compound, case, method, remark, result
single N-for-O substitution in an amorphous InGaZnO4 model obtained by cooling at 270 K ps⁻¹, host O site with Ga/Zn/In/In neighbours originally at 1.83/2.02/2.14/2.21 Å, HISS, "a learned potential made the glass; not checked against measurements, and a related check on crystals missed; one site in one model", transition level below conduction band (+1/-1) 1.69 eV; transition level above valence band (+1/-1) 1.88 eV
"nitrogen incorporated in place of oxygen in an amorphous oxide of In, Ga and Zn in the atomic ratio 10:1:1", "O site originally coordinated by Zn (1.97 Å), two In (2.13 and 2.21 Å) and Ga (2.15 Å)", DD-PBE0, "a learned potential made the glass; not checked against measurements, and a related check on crystals missed; a single hole may be bound too weakly; one site in one model", transition level below conduction band (+1/0) 0.71 eV; transition level below conduction band (0/-1) 0.40 eV; transition level above valence band (+1/0) 2.08 eV; transition level above valence band (0/-1) 2.39 eV